Computed values

According to r2SCAN, an O atom (bonded to 1 In, 1 Ga and 1 Zn; 3.24 Å from the defect) at an O vacancy (charge 0; the missing O was bonded to 1 In, 1 Ga and 1 Zn; nearest metals Ga at 1.4 Å, Zn at 1.8 Å, In at 2.2 Å, Zn at 3.0 Å and In at 3.5 Å) in amorphous InGaZnO4 of low density (5.24 g/cm³) (remark: such values missed their lab check; a learned potential made the glass) has a nuclear quadrupole coupling constant C_Q of ¹⁷O of 5.15 MHz and an EFG asymmetry parameter η of 0.35.

According to r2SCAN, an O atom (bonded to 1 In and 3 Zn; 3.92 Å from the defect) at interstitial H (charge -1; as a hydroxyl; nearest metals In at 2.2 Å, Zn at 2.4 Å, Zn at 2.5 Å, In at 2.5 Å and In at 2.9 Å) in amorphous In-Ga-Zn oxide (In:Ga:Zn = 5:1:6) (remark: such values missed their lab check; a learned potential made the glass; metals trap two of the electrons, and in HSE06 such forms are almost never as stable as charge +1; includes a lasting rearrangement of the glass) has a nuclear quadrupole coupling constant C_Q of ¹⁷O of 4.11 MHz and an EFG asymmetry parameter η of 0.69.

According to r2SCAN, an O atom (bonded to 1 In and 2 Ga; 3.10 Å from the defect) at an O vacancy holding one H (charge +1; as H on metal; the missing O was bonded to 3 Ga; nearest metals Ga at 1.8 Å, Ga at 2.2 Å, Ga at 2.3 Å, Ga at 2.8 Å and Ga at 3.4 Å) in non-crystalline In-Ga oxide of metal composition In:Ga = 1:5 (remark: such values missed their lab check; a learned potential made the glass) has a nuclear quadrupole coupling constant C_Q of ¹⁷O of 5.32 MHz and an EFG asymmetry parameter η of 0.28.

At the r2SCAN level, an O atom (bonded to 1 In, 1 Ga and 1 Zn; 3.79 Å from the defect) at interstitial H (charge -1; as H on metal; nearest metals Ga at 1.8 Å, In at 2.0 Å, Zn at 2.5 Å, In at 3.1 Å and Ga at 3.2 Å) in amorphous multicomponent oxide with In, Ga and Zn cations in a mole ratio of 2:1:1 (remark: such values missed their lab check; a learned potential made the glass; usually not the lowest form at this charge) shows a nuclear quadrupole coupling constant C_Q of ¹⁷O of 4.86 MHz and an EFG asymmetry parameter η of 0.44.

At the r2SCAN level, an O atom (of a hydroxyl; neighbours In at 2.11 Å (which has 5 O), In at 2.15 Å (5 O); H at 0.990 Å; 0.99 Å from the defect) at interstitial H (charge +1; as a hydroxyl; nearest metals In at 2.6 Å, In at 2.6 Å, In at 2.7 Å, In at 3.2 Å and In at 3.5 Å) in amorphous multicomponent oxide with In, Ga and Zn cations in a mole ratio of 4:1:1 (remark: such values missed their lab check; a learned potential made the glass; the structure isn't a minimum in HSE06) shows a nuclear quadrupole coupling constant C_Q of ¹⁷O of -4.96 MHz and an EFG asymmetry parameter η of 0.79.

According to LAK on r2SCAN geometries, an O atom (bonded to 2 Ga and 2 Zn; 3.28 Å from the defect) at interstitial H (charge -1; as a hydroxyl; nearest metals Ga at 2.4 Å, Ga at 2.5 Å, Zn at 2.5 Å, Ga at 2.7 Å and Ga at 2.9 Å) in non-crystalline Ga-Zn oxide of metal composition Ga:Zn = 1:1 (remark: such values missed their lab check; a learned potential made the glass; metals trap two of the electrons, and in HSE06 such forms are almost never as stable as charge +1; includes a lasting rearrangement of the glass) has a nuclear quadrupole coupling constant C_Q of ¹⁷O of 4.48 MHz.

According to HSE06 on r2SCAN geometries, an O atom (bonded to 4 Zn at 1.91 to 2.07 Å) in amorphous In-Zn oxide (In:Zn = 1:3) (defect-free, quenched sample 3) (remark: such values missed their lab check; a learned potential made the glass) has a nuclear quadrupole coupling constant C_Q of ¹⁷O of 1.58 MHz.

According to HSE06 on r2SCAN geometries, an O atom (bonded to 3 Ga and 1 Zn at 1.92 to 2.21 Å) in amorphous multicomponent oxide with In, Ga and Zn cations in a mole ratio of 1:2:1 (sample 1, generated by quenching, no defect introduced) (remark: such values missed their lab check; a learned potential made the glass) has a nuclear quadrupole coupling constant C_Q of ¹⁷O of 3.85 MHz.

At the HSE06 on r2SCAN geometries level, an O atom (bonded to 4 In; 3.00 Å from the defect) at an O vacancy holding one H (charge +1; as H on metal; the missing O was bonded to 3 In; nearest metals In at 2.0 Å, In at 2.3 Å, In at 2.4 Å, In at 3.1 Å and In at 3.6 Å) in amorphous multicomponent oxide with In, Ga and Zn cations in a mole ratio of 10:1:1 (remark: such values missed their lab check; a learned potential made the glass) shows a nuclear quadrupole coupling constant C_Q of ¹⁷O of 3.74 MHz.

According to LAK on r2SCAN geometries, an O atom (bonded to 1 In and 3 Zn; 2.63 Å from the defect) at an O vacancy holding one H (charge +1; as H on metal; the missing O was bonded to 1 In and 2 Zn; nearest metals Zn at 1.8 Å, In at 2.0 Å, Zn at 2.8 Å, Zn at 2.9 Å and Zn at 3.0 Å) in amorphous multicomponent oxide with In, Ga and Zn cations in a mole ratio of 1:1:2 (remark: such values missed their lab check; a learned potential made the glass; the sign means little, as η is near 1) has a nuclear quadrupole coupling constant C_Q of ¹⁷O of 1.63 MHz.

According to LAK on r2SCAN geometries, an O atom (bonded to 1 In, 1 Ga and 1 Zn; 3.12 Å from the defect) at an O vacancy holding one H (charge +1; as H on metal; the missing O was bonded to 3 In and 1 Zn; nearest metals In at 2.1 Å, In at 2.3 Å, Zn at 2.3 Å, In at 2.4 Å and Zn at 3.2 Å) in amorphous multicomponent oxide with In, Ga and Zn cations in a mole ratio of 4:2:3 (remark: such values missed their lab check; a learned potential made the glass) has a nuclear quadrupole coupling constant C_Q of ¹⁷O of 4.98 MHz.

According to r2SCAN with semicore states, an O atom (bonded to 3 Ga at 1.86 to 1.89 Å) in amorphous Ga2O3 (defect-free, quenched sample 4) (remark: such values missed their lab check; a learned potential made the glass) has a nuclear quadrupole coupling constant C_Q of ¹⁷O of 5.73 MHz.